DFT results

Compound & Symmetry & Functional & Result \\
\hline
Th4Ni2C5 & No. 10 & r2SCAN & formation energy -0.39 eV per atom \\
Ca3Mo2O7 & Cmc21 & HSE06 & site magnetic moment (max.) 0.98 Bohr magnetons; magnetization 0.00 T; energy of the lowest non-ferromagnetic order relative to the ferromagnetic state -102 meV per magnetic atom \\